Calculated properties

Q: What does VASP (PBEsol) give for GaSb, doped with 10^19.35 cm⁻³ Zn, grown at 690 °C with anion share 0.72 and 10^−2 bar of hydrogen, annealed at 450 °C (remark: in holes, at the solubility limit)?
A: The log10 of the doping limit per cm³ is 20.74.